Computed values

Crystal & Symmetry & Case & Functional & Cell volume per atom [Å³/atom] \\
\hline
TaVCo6 & P-6m2 & at 8 GPa & SevenNet-l3i5 (machine-learned potential) & 11.2 \\
O₁₂SeW₃ & P4mm, #99 & pressurized to 4 GPa & PET-OMat-S (machine-learned potential) & 13.7 \\